gas-phase TS for protolytic formation of CoCl(CO)3 from Co(CH2CHCH2)(CO)3 and HCl with release of CH3CHCH2, S = 1 pathway; ωB97X-D3(BJ); forming H–C bond length: 1.61 angstrom; Mayer bond order (MBO) of the H–C bond being formed: 0.28
a shorted capacitor of tetragonal (P4mm) BaTiO3 (001) between Au(001) electrodes, 16 cation planes thick, ending in TiO2 below and BaO above, fcc Au strained to fit the film, abrupt single-domain model, polarized toward the top interface, at the interface that the polarization points toward; r²SCAN+rVV10 (remark: not checked against measurements); interfacial separation (outermost film cations to first electrode plane): 3.20 angstrom; buckling of the interfacial electrode plane: 0.13 angstrom; areal Bader charge density of the nearer half of the electrode: -1.74 e/nm²; average net charge on the film's outermost oxygen atoms from Bader analysis: -1.24 e; largest outward offset of the film's O from its terminal cation layer: -0.16 angstrom
bare Cu(111), (dimethylamino)dimethyl(octyl)silane adsorbed, 1.48 nm² cell; transition-state theory on optB88-vdW//r²SCAN+rVV10 (remark: not checked against measurements; crowded by its periodic images); k_B T² d ln k_des/dT for molecular desorption at 250 °C: 1.67 eV; log10 of the molecular desorption rate constant in s⁻¹ at 150 °C: 0.8; log10 of the molecular desorption rate constant in s⁻¹ at 250 °C: 4.6; log10 of the molecular desorption rate constant in s⁻¹ at 350 °C: 7.2; log10 of the molecular desorption rate constant in s⁻¹ at 450 °C: 9.0
methylated a-SiO2 representing SiOCH, with surface densities of 2.8 nm⁻² for Si-CH3 and 1.4 nm⁻² for OH, RuO4 adsorbed on a full inhibitor layer of butyltrihydroxysilane (bound by Si(nBu)(OH)3 → SiC4H11O3* + H*; 2.8 per nm²), less one molecule per cell,, lateral cell area: 1.45 nm²; r²SCAN+rVV10 (remark: not checked against measurements; one patch of a glass that a learned potential made; the slab may have a lower form); adsorption energy for molecular (undissociated) adsorption, negative if favorable: -0.83 eV
O(2×2)/Ru(0001) surface with hcp-site O at 1/4 ML coverage, C atom (bonded to H, O and 2 C) of intact adsorbed AlMe2(OiPr), θ = 0.99 nm⁻²; r²SCAN on r²SCAN+rVV10 geometries; atoms-in-molecules (AIM) charge on C in the ground state: 0.42 e; q_Bader(C) with the core hole (hole charge included): -0.62 e; change in adsorbate Bader electron population from the ground state to the core-hole state (overestimates electron transfer): 0.36
HZO (HfZrO4) (Pc), La-for-Hf substitution, polar orthorhombic phase, Hf and Zr in alternate (001) planes, charge -1, atom: Hf with 7 O at 1.98 to 2.28 Å, 3.8 Å from the defect; HSE06 ΔSCF on r²SCAN geometries (remark: such values missed their lab check, which had only other elements; the frozen core may make Hf's shifts 10 to 20% too large); E_B(Hf 4f) − E_B(Hf 4f, perfect crystal): -0.27 eV
Sb_3 on TiN(111) whose next N layer is fully replaced by NH, adsorbed without reacting with the surface; r²SCAN+rVV10 (remark: this method missed its lab check; an idealized termination); energy of the heaped or upright form less the flat-lying form: 0.27 eV
SiBr3I* on Si-terminated Mo3Si(110); optB88-vdW//rev-vdW-DF2 (remark: the same calculation in rev-vdW-DF2 missed its lab check); E_ad (negative = bound): -0.96 eV; reaction energy of formation from gaseous HBr, SiH4, HI and H2: -3.95 eV
the second intermediate in the aqueous cleavage of the Ga-O bond of Ga(OH)2(H2O)-OGa(OH)2(H2O) (a cluster model of Ga2O3) by oxalic acid, 3 further explicit waters, etchant at 1 mol/L, a path on which the metal first binds the new group; at this point: with the bond whole and a new group other than water on the metal; B3LYP-D4/C-PCM; Ga-O bond distance (bond to the leaving group): 1.965 angstrom
product complex of the gas-phase silylation RuCp2 + SiH4 → Ru(SiH3)Cp + CpH, in the singlet electronic state; PW6B95-D3(BJ)//ωB97X-D3(BJ) (remark: not checked against measurements); enthalpy change from the free reactants at 298 K: 48.4 kJ mol⁻¹
clean (110) facet of Mo, tetrakis(dimethylamido)molybdenum adsorbed on a full inhibitor layer of (dimethylamino)trimethylsilane (bound by SiMe3(NMe2) → SiC5H14N* + ½ H2; 2.0 per nm²), lateral cell area: 1.54 nm²; optB88-vdW//r²SCAN+rVV10 (remark: not checked against measurements); adsorption energy for molecular (undissociated) adsorption, negative if favorable: -0.81 eV
SrTiO3 perovskite, (111)-oriented film under -1% biaxial strain, space group P-1, pseudocubic setting with a ≤ b ≤ c; LDA (remark: not checked against measurements; functionals disagree on whether it's polar; the soft mode is very sensitive to the pseudopotentials; omits the quantum motion that keeps real SrTiO3 non-polar); ionic polarization calculated from formal charges: 0.0 μC/cm²